Calculated properties

| compound | space group | theory | remark | E_mix (ref. LaPt4Ga6 and LaNi4Ga6, both P-6m2) [meV atom⁻¹] |
|---|---|---|---|---|
| hexagonal La-Ni-Pt-Ga compound LaNiPt3Ga6 | P-6m2, hexagonal | HSE06 | doubtful | -2.484 |